LDA predicts that ZnSiN₂ [P2₁/c] (biaxially strained by -1.5% in the (001) plane, cell otherwise fixed) (remark: doubtful) has a hole effective mass (harmonic mean over directions) of 1.730 mₑ.